Simulation summary

CH3C(O)CHCHCHCHCH* dissociation to CH2C(O)CHCHCHCHCH* + H* at the (110) surface of molybdenum by RPBE//rev-vdW-DF2 (remark: not checked against measurements) → reaction energy at infinite separation of the adsorbed species -0.43 eV
the gas-phase dissociation BCl(NMe3)⁺ → BCl⁺ + NMe3 by ωB97M-V//ωB97X-D3(BJ) (remark: not checked against measurements) → ΔE_diss(0 K) 4.39 eV
clean Si(001)-2×1 having a lone phosphorus atom in the subsurface position just under the site, reaction PH3(g) → PH2* + H* (dissociative adsorption) at the two atoms of one dimer (bare Si and bare Si), 2.36 nm² cell by transition-state theory on r2SCAN+rVV10 (remark: this method missed its lab check on barriers) → log10 r (r in s⁻¹ per free site), from the gas phase at 1 Torr and 800 °C 4.7, log10 r (r in s⁻¹ per free site), from the gas phase at 1 Torr and 1000 °C 4.4
Si2Cl6 adsorbed on α-cristobalite SiO2(101) with 2.4 OSiMe3 and 2.4 OH per nm², coverage 0.61 per nm², intact by rev-vdW-DF2//r2SCAN+rVV10 (remark: not checked against measurements; distant slab atoms move, so it may depend on the cell's size; one of several forms of this termination) → energy of adsorption, negative when adsorption is favorable -0.45 eV
dissociation of aqueous [Ga(OH)(H2O)5]²⁺ into [Ga(OH)2(H2O)4]⁺ and H⁺ by LC-ωPBE-D3(BJ)/SMD//B3LYP-D4 with no outer waters and a literature proton hydration energy (remark: the same calculation in ωB97M-V/SMD missed its lab check; the method's mean absolute error on like measurements is 4.1 log units) → acid dissociation exponent at 25 °C 1.3
gaseous SiCl3OC(CH3)(CHC(CH3)(O)), 10 Pa in 100 Pa of N2 by unimolecular rate theory on PBE0-D3(BJ) (remark: the same calculation in ωB97M-V missed its lab check on main-group rates; faster routes may be missing) → log10(k_tot/s⁻¹) for one-step unimolecular decomposition at 100 °C -28.9, log10(k_tot/s⁻¹) for one-step unimolecular decomposition at 200 °C -19.5, log10(k_tot/s⁻¹) for one-step unimolecular decomposition at 300 °C -13.2, log10(k_tot/s⁻¹) for one-step unimolecular decomposition at 400 °C -8.5, temperature where the summed rate of all one-step unimolecular decomposition channels equals 0.01 s⁻¹ 600 °C
clean Co(0001), reaction HfCl4 → HfCl3* + Cl*, 0.84 nm² cell by r2SCAN+rVV10 → partial charge of the reacting Co atom at the transition state from Bader analysis 0.03 e, partial charge of the reacting Hf atom at the transition state from Bader analysis 2.07 e, partial charge of the reacting Cl atom at the transition state from Bader analysis -0.63 e
amorphous gallium-zinc oxide (1:1 Ga:Zn), O atom (neighbours Zn at 1.96 Å (which has 4 O), Zn at 1.98 Å (4 O), Zn at 2.02 Å (4 O), Zn at 2.09 Å (5 O)), defect-free, quenched sample 2 by r²SCAN (remark: not checked against measurements; a learned potential made the glass) → O 1s binding energy shift without final-state effects, relative to the O average in the defect-free film -0.32 eV